Calculated properties

Calculations on the C_Si defect near the SiO2/4H-SiC interface, polar-face model 3 (a-SiO2/4H-SiC(0001) Si-face, interface 1, 1.7 Å into the a-SiO2, site bonded to 4 O) with HSE06 (remark: one site in one model; one charge is only metastable; this method missed its lab check; includes rebonding) yield an ε_vert(-1 → 0) − E_VBM of 4H-SiC of 0.74 eV, an E_rel (q: -1 → 0, after the vertical transition) of 3.60 eV and a configuration-coordinate difference ΔQ between the 0 and -1 charge states of 14.2 amu^½ Å.